Computed values

r²SCAN gives a (110) slab of thulium vanadate (#141) (7.5 Å film) (remark: doubtful: the cell isn't fully relaxed) a valence band maximum below the vacuum level of 7.20 eV.

r²SCAN gives strontium substituting for titanium (SrTi) in epsilon-dititanium nitride (1 in 16) a D(E) averaged from about 0.4 eV below to about 0.4 eV above EF of 0.552 states/eV per atom.

PBEsol predicts that RhCo (#10) has a magnetic moment per atom of 0.97 μB/atom.

HISS gives a (100) slab of triiron aluminide (#139) (8.0 Å film) (remark: doubtful: the run may have ended in a false, metastable or unconverged electronic or spin state) a magnetic moment per atom of 2.05 μB/atom.

r²SCAN gives Sc10Sb3As3 (#189) a D(E) averaged from about 0.4 eV below to about 0.4 eV above EF of 0.745 states/eV per atom.

N12-SX gives a (010) slab of Mg2Nb2O7 (#12) (8.7 Å film) a valence band maximum below the vacuum level of 8.16 eV.

HSE06+D3 gives a 2D sheet of LaHCl2 (#160) (1 layer) a conduction band minimum below the vacuum level of 2.46 eV.

RS-DDH gives gold substituting for boron (AuB) in silver tetracyanoborate (#215) (1 in 4) a theoretical largest eigenvalue gap in the neighborhood of the Fermi level of 6.775 eV and a theoretical ε(lowest unoccupied) − ε(highest occupied) of 6.775 eV.